First-principles data

Mn substituting for Al at the (101)[010] symmetric tilt grain boundary in θ-CuAl2, substituting on the most open Al site, one solute atom per 0.92 nm²; r²SCAN (remark: not checked against measurements; a lower structure of the clean boundary exists); segregation energy from a substitutional site in bulk CuAl2 (negative if bound) -0.03 eV